Simulation summary

Calculations on a Si vacancy defect near the (001) Si/HfSiO$_4$ interface (in Si, 4.6 Å from interface 1 (upper Si(001) face in contact with HfSiO$_4$), site coordinated by 4 Si) with HSE06 (remark: one site in one model) yield a net spin polarization N↑ − N↓ in charge state +2 of 0.00 μB and a d(Si–Si), shortest across the vacancy in the +2 charge state of 2.80 angstrom.

With HSE06 on r2SCAN geometries, we obtain for an O atom (bonded to 2 In and 1 Ga; to 3 In and 1 Ga without the defect; 3.03 Å from the defect) at interstitial H (charge +1; as a hydroxyl; nearest metals Ga at 2.5 Å, In at 2.7 Å, In at 2.8 Å, Ga at 3.1 Å and In at 3.1 Å) in amorphous ternary oxide containing indium and gallium in a mole ratio of 2 to 1 (remark: such values missed their lab check; a learned potential made the glass; includes a lasting rearrangement of the glass) a NQCC C_Q for ¹⁷O of 5.19 MHz.

Calculations on formation of cyclo[C(O)CCH$_2$CH$_2$CHCCH$_2$CH$_2$]* and H* from cyclo[C(O)CH$_2$CH$_2$CCHCH$_2$CH$_2$CH]* on the Pt(111) facet with rev-vdW-DF2 (remark: this method missed its lab check) yield a barrier height from the adsorbed reactant to the transition state of 0.51 eV.

Calculations on the fourth transition state in the aqueous cleavage of the Si-O bond of SiF3-OSi(OH)3 (a cluster model of SiO2) by water (helped by acetic acid) (3 further explicit waters, etchant at 1 mol/L, associative path; at this point: Si-O breaks) with B3LYP-D4/C-PCM yield a silicon–oxygen separation along the bond to the leaving group of 2.888 angstrom and an imaginary frequency magnitude of 46 cm-1.

With HSE06 ΔSCF on r2SCAN+rVV10 geometries, we obtain for a C atom (bonded to 3 H and C; one of 2 alike) of intact adsorbed iPrOH on bare (010) face of beta-Ga$_2$O$_3$ (adsorption density 0.73 nm⁻²) (remark: not checked against measurements; the surface is metastable, as it has a lower form) a C 1s BE shift relative to C bonded to 3 H and C in isolated gas-phase IPA, 2-atom average of 0.11 eV.

With RPBE//r2SCAN+rVV10, we obtain for the reaction O-Ni(acac)* + H2 → O-NiH* + Hacac (co-reactant's ligand exchange; following O-H* + Ni(acac)2 → O-Ni(acac)* + Hacac; the grafted Ni is bonded to one O and one OH of the surface) on α-cristobalite SiO$_2$(101) with 4.9 single Si-OH groups per nm² (lateral cell area of 1.63 nm²) (remark: not checked against measurements) an E$_{ads}$ of the unreacted molecule (negative = bound) of 0.12 eV, a reaction energy with both reactants and products at infinite separation of 1.23 eV, an energy of the separated products relative to the separated reactants, at the best site found of 1.10 eV, a reaction energy excluding product desorption (separated reactants to adsorbed products) of 1.19 eV and a product desorption energy of 0.04 eV.

With LAK ΔSCF on r2SCAN geometries, we obtain for an O atom (neighbours Ga at 1.83 Å (which has 4 O), Zn at 1.93 Å (4 O), Zn at 1.98 Å (4 O); 2.61 Å from the defect) at interstitial H (charge -1; as H on metal; nearest metals Ga at 1.6 Å, Ga at 2.0 Å, Ga at 2.9 Å, In at 3.0 Å and Zn at 3.3 Å) in amorphous indium gallium zinc oxide with an atomic ratio of In:Ga:Zn = 1:3:6 (remark: not checked against measurements; a learned potential made the glass; usually not the lowest form at this charge; without the cell's charged background, about 0.2 eV higher per unit of positive charge) an oxygen 1s core-level binding energy minus its mean value in the film without defects of -0.46 eV.

Calculations on WF$_6$ adsorbed on bare rutile-phase GeO$_2$(110) (adsorbed without dissociation, 0.93/nm²) with RPBE-D3//r2SCAN+rVV10 (remark: not checked against measurements; partly dissociated, with a bond stretched by over 18%; depends on the slab's thickness) yield an adsorbate binding energy E$_b$ (more negative = stronger binding) of -0.18 eV.

Calculations on gaseous SiH3(OCH2CF3) (name: (2,2,2-trifluoroethoxy)silane) with binary-encounter-Bethe (BEB) theory on G0W0 levels//ωB97X-D3(BJ) (remark: this method missed its lab check) yield a peak total electron-impact ionisation cross-section of 12.7 Å².

Calculations on one impact of a neutral 50 eV Xe atom on pristine ($\bar{1}$11) facet of m-HfO$_2$ (normal impact, in-plane distance from the aim point 0.80 Å for O (depth 1.2 Å) and 1.59 Å for Hf (depth 1.2 Å), sample at 0 K, depths referenced to the topmost host atom, negative outward) with r2SCAN molecular dynamics (remark: one trajectory, not a mean) yield a potential energy gain after 1.3 fs of -0.05 eV, a potential energy gain after 8.9 fs of -0.08 eV, a potential energy gain after 16.5 fs of 0.04 eV, a potential energy gain after 24.1 fs of 1.07 eV, a potential energy gain after 31.8 fs of 5.50 eV and a potential energy gain after 40.4 fs of 15.29 eV.

Calculations on an ordered monolayer of the phosphonic acid C11H23O3P (R-PO(OH)2 → RPO3H* + ½ H2, R = undec-10-enyl) on bare Ni(111) with optB88-vdW on rev-vdW-DF2 geometries (remark: this kind of calculation missed its lab check) yield a surface density that minimises the energy per adsorbed molecule (3.21, 3.85 and 4.81 compared) of 4.81 molecules/nm².

Calculations on the reaction Al-N + HCl → Al-Cl + H-N of one molecule with one Al-N bond in amorphous Al3O3N (at one 1.97 Å bond picked as typical, with the attacked Al bonded to 3 O and 2 N, and the leaving N to 4 Al at angles of 88°, 98° and 124° to the bond) with PBE0-D3(BJ) on r2SCAN+rVV10 geometries (remark: the same calculation in r2SCAN+rVV10 missed its lab check on reaction energies; a learned potential made the glass; other bonds change too; the search is unsure in glasses with a metal; the molecule falls apart with no barrier) yield a Δ$_r$E relative to the infinitely separated molecule and glass, negative if exoergic of 1.74 eV.

Calculations on the reaction SiH3CH3* → CH3* + SiH3* on Si-terminated NiSi2(111) precovered with 5.2 CH3 per nm² (lateral cell area: 1.15 nm²) with RPBE//rev-vdW-DF2 yield an E$_a$,rev (from separately adsorbed products) of 2.15 eV and an E$_a$,app (from the gas-phase reactant) of 2.58 eV.

Calculations on thermal ALD of CoSi2 on Co/Si-terminated CoSi2(110) from Co(CH2CHCH2)(CO)3, then SiH4 (doses: 10 Pa for 2 s then 100 Pa for 10 s, with 5 s purges) with a mean-field microkinetic model on RPBE//rev-vdW-DF2 (worse than guessing on published processes) (remark: this model missed its lab check; the model has no sink for the precursor's carbon, so any that stays limits growth; no growth of CoSi2; that may be false, as this functional puts deposition too far uphill) yield a net GPC (Co, 200 °C) of 0.00 atoms/nm², a net GPC (Si, 200 °C) of 0.00 atoms/nm², a net GPC (Co, 300 °C) of 0.00 atoms/nm², a net GPC (Si, 300 °C) of 0.00 atoms/nm², a net GPC (Co, 400 °C) of 0.00 atoms/nm² and a net GPC (Si, 400 °C) of 0.0083 atoms/nm².

Calculations on an ordered monolayer of the sulfonic acid C10H5F17O3S (R-SO3H → RSO3* + H*, R = 1H,1H,2H,2H-perfluorodecyl, H* on a surface anion) on adsorbate-free anatase TiO$_2$(101) (grafting density 3.45 molecules/nm², 2 per simulation cell) with r2SCAN+rVV10 on rev-vdW-DF2 geometries (remark: this kind of calculation missed its lab check; such changes were mostly too negative) yield a work function change upon coating (vacuum level shift, no band bending) of 0.58 eV.

With r2SCAN ΔSCF on r2SCAN+rVV10 geometries, we obtain for a C atom (in C9H24HfN3; bonded to 3 H and C; one of 3 alike) of the adsorbed product of the step O-H* + Hf(NEtMe)4 → O-Hf(NEtMe)3* + HNEtMe on chlorinated α-Al$_2$O$_3$(0001) (5.1 terminal Cl/nm², 5.1 bridging OH/nm²) (adsorption density 0.73 nm⁻²) (remark: its lab check passed, but had no case like this; the product may have lower forms) a C 1s core ionization energy (relative to the vacuum level of the surface with no adsorbate, calibrated using one experimental peak) of 291.24 eV.

With r2SCAN molecular dynamics, we obtain for the recoil ejection of O from the surface of clean Ru(10$\bar{1}$0) + 8.7 O/nm² (outermost O atom with 3 O-Ru bonds to the surface, 6.022 eV recoil along the outward surface normal, 0.92 nm² cell, 0 K, single trajectory) a potential energy gain after 6.59 fs of 1.52 eV, a potential energy gain after 14.89 fs of 3.44 eV, a potential energy gain after 25.74 fs of 4.37 eV, a potential energy gain after 39.44 fs of 4.90 eV and a potential energy gain after 61.82 fs of 5.22 eV.

With G0W0@ωB97X-D3(BJ)//ωB97X-D3(BJ), we obtain for gaseous RhCp(CO)(N2) (name: carbonyl(cyclopentadienyl)(dinitrogen)rhodium) (remark: not checked against measurements) an electron binding energy of occupied level 1, numbered downward from the highest with degenerate levels taken together of 7.1 eV, an electron binding energy of occupied level 2, numbered downward from the highest with degenerate levels taken together of 8.1 eV, an electron binding energy of occupied level 3, numbered downward from the highest with degenerate levels taken together of 8.9 eV, an electron binding energy of occupied level 4, numbered downward from the highest with degenerate levels taken together of 9.7 eV, an electron binding energy of occupied level 5, numbered downward from the highest with degenerate levels taken together of 9.8 eV and an electron binding energy of occupied level 6, numbered downward from the highest with degenerate levels taken together of 10.3 eV.

Calculations on the reaction CHC* → CH* + C* on Al/Cu-terminated θ-CuAl2(101) with r2SCAN+rVV10//rev-vdW-DF2 (remark: not checked against measurements; the surface itself rearranges) yield a ΔE$_{rxn}$ (species adsorbed separately) of 0.51 eV.

Calculations on the reaction NH3(g) → N(surface) + 3/2 H2(g) on Nb(110) + 4.3 N/nm² (adsorbed on the bare surface) (A = 0.92 nm² per surface cell) with rev-vdW-DF2//r2SCAN+rVV10 (remark: r2SCAN+rVV10 missed its lab check) yield a coverage-averaged reaction energy, 0 → this coverage of -1.93 eV.

With LDA, we obtain for HfO$_2$ (polar orthorhombic Pca2₁) doped with La on 6.25% of the cation sublattice and charge-balanced by vacancies on 1.56% of O sites ((111) film, -3% biaxial strain, Hf$_{30}$La$_2$O$_{63}$ SQS cell, homogeneous polarization switching via Pbcm with O crossing the cation planes) (remark: not checked against measurements) a transition-state energy for polarization switching, relative to the initial polar state of 123.4 meV per formula unit, an energy difference between the reversed and initial states at fixed dopant positions of 14.3 meV per formula unit and a P$_s$ = ΔP/2 along the c axis of 63.5 μC/cm2.

With HISS, we obtain for an O vacancy near the interface of amorphous HfO$_2$ on single-layer MoS$_2$ (6.1 Å from interface 2 in a-HfO$_2$, coordinated by 3 Hf) (remark: one site in one model; shallow levels aren't counted; a lower structure may be missing) an equilibrium defect charge for any Fermi-level position within the band gap of monolayer MoS$_2$ of 2 e.

With optB88-vdW//rev-vdW-DF2, we obtain for SiClI$_2$ adsorbed on the Si-terminated Mo$_5$Si$_3$(110) surface (remark: the same calculation in rev-vdW-DF2 missed its lab check) an E$_f$ (vs. HCl(g), SiH$_4$(g), HI(g), H$_2$(g)) of -3.83 eV.

Calculations on an O atom (bonded to 2 Ga and 2 Zn; 2.59 Å from the defect) at interstitial H (charge +1; as a hydroxyl; nearest metals Ga at 2.3 Å, Zn at 2.4 Å, Zn at 2.5 Å, Zn at 2.7 Å and Ga at 2.9 Å) in amorphous indium gallium zinc oxide with an atomic ratio of In:Ga:Zn = 1:3:2 with LAK on r2SCAN geometries (remark: such values missed their lab check; a learned potential made the glass; includes a lasting rearrangement of the glass) yield a NQCC C_Q for ¹⁷O of 1.70 MHz.

With LAK ΔSCF on r2SCAN geometries, we obtain for the nearest metal to an H on metal at an O vacancy holding two H (charge 0) in amorphous indium gallium zinc oxide with an atomic ratio of In:Ga:Zn = 1:2:1 (remark: not checked against measurements; a learned potential made the glass; some sites include a lasting rearrangement of the glass) a ΔE$_B$(Ga 2p) relative to the Ga average in the defect-free film (mean of 9 sites where the atom is Ga) of -0.08 eV, a minimum Ga 2p core-level binding-energy shift over 9 Ga sites (relative to the Ga mean in the defect-free film) of -0.39 eV, a Ga 2p binding energy minus its mean over Ga atoms in the defect-free film, highest of 9 sites where the atom in question is Ga of 0.22 eV, a Ga 2p ΔBE spread (1σ over the 9 selected sites that are Ga) of 0.22 eV, a mean core-level binding-energy shift ΔE$_B$ of Ga 2p (5 sites bonded to 3 O and 1 H, zero at the Ga average of the defect-free film) of -0.04 eV and a mean core-level binding-energy shift ΔE$_B$ of Ga 2p (4 sites bonded to 4 O and 1 H, zero at the Ga average of the defect-free film) of -0.13 eV.

Calculations on polar Pca2₁ Hf$_{0.5}$Zr$_{0.5}$O$_2$ with cation-site fractions of 12.5% Y and 6.25% Mo (cell and ions relaxed to zero stress, single Hf$_{13}$Zr$_{13}$Y$_4$Mo$_2$O$_{64}$ SQS cell) with r2SCAN+rVV10 (remark: not checked against measurements) yield a cell length a of 5.290 angstrom, a lattice parameter b of 5.074 angstrom and a c of 5.094 angstrom.

With r2SCAN+rVV10, we obtain for (001)-oriented polar orthorhombic Hf$_{0.5}$Zr$_{0.5}$O$_2$ (space group Pca2_1) between short-circuited oxygen-terminated RuO$_2$(100) electrodes (8 cation planes thick, ordered alloy, rutile RuO2 strained to fit the film, abrupt single-domain model, polarization counted from cubic fluorite, with 1/2 O added and 1/2 H added for each outermost cation at its top interface, polarized toward the top interface, at the interface that the polarization points toward) (remark: not checked against measurements; the film reconstructed here) a N$_{contacts}$/A for O(film)–Ru(electrode) of 7.6 per nm², a minimum O(film)–Ru(electrode) interatomic distance d$_{min}$ of 1.85 angstrom, an average O–Ru contact length (O in the film, Ru in the electrode) of 2.00 angstrom, a N$_{contacts}$/A for Hf(film)–O(electrode) of 3.8 per nm², a minimum Hf(film)–O(electrode) interatomic distance d$_{min}$ of 2.10 angstrom and an average Hf–O contact length (Hf in the film, O in the electrode) of 2.26 angstrom.

With PBE0-D3(BJ)//ωB97X-D3(BJ), we obtain for the homogeneous gas-phase protolytic reaction between MoCl$_4$ and HBr producing MoBrCl$_3$ and HCl (remark: the same calculation in ωB97M-V missed its lab check on transition metals' reaction enthalpies) a reaction enthalpy ΔH$_r$ (298 K) of -8.2 kJ mol⁻¹.

Calculations on a surface O atom (bonded to H and In, and to Hf of the adsorbate; 0.5 Å above the adsorbate-free surface's top heavy atom) beside reacted Hf(NMe2)4 (turned into C8H25HfN4 (with H from the slab, on In and O)) on hydroxylated bixbyite In$_2$O$_3$(111) surface with 3.4 bridging OH groups per nm² (adsorption density 0.56 nm⁻²) with r2SCAN on r2SCAN+rVV10 geometries (remark: other products may be lower) yield a ground-state QTAIM charge of O of -1.34 e and a Bader charge of O with the core hole (hole charge included) of -0.83 e.

Calculations on CH3CHCH adsorbed on Al-terminated Ni2Al3(10-11) with r2SCAN+rVV10//rev-vdW-DF2 (remark: the same calculation in rev-vdW-DF2 missed its lab check) yield an E$_{form}$ using CH$_4$ gas and H$_2$ gas as references of 2.35 eV.

With r2SCAN+rVV10, we obtain for a shorted MIM capacitor with a wurtzite Al$_{0.67}$Sc$_{0.33}$N(0001) dielectric and Mo(110) electrodes (8 cation planes thick, ordered alloy with zigzag chains of the rarer cation, bcc Mo strained to fit the film, abrupt single-domain model, with 1/3 N removed and 1/3 O added for each outermost cation at its top interface, polarized away from the top interface, planes counted from the interface that the polarization points away from) (remark: not checked against measurements) a Fermi-level density of states of cation layer 7 of 0.011 per eV per cation and a Fermi-level density of states of cation layer 8 of 0.057 per eV per cation.

Calculations on a slab model of the orthorhombic Pca21 ZrO$_2$ (100) surface (free-standing, 6 cation layers) (polar axis along c, 1×2 cell, no passivation, 2 Zr replaced by Sm with 1 vacant O site(s) per 51 Å² cell, dopants in the middle layers) with one-shot HSE06 on r2SCAN+rVV10 orbitals and geometries (remark: not checked against measurements; the doped film is only metastable; the k-mesh can miss a band edge; 4f levels left out) yield a higher of the two faces' vacuum levels minus the valence band edge energy of 8.35 eV, an E$_{vac}$ − E$_{VBM}$ at the surface with the lower E$_{vac}$ of 7.99 eV, a higher-vacuum-level-side electron affinity of 3.45 eV, a χ (surface with lower E$_{vac}$) of 3.09 eV and a calculated electronic band gap (counting any surface states) of 4.90 eV.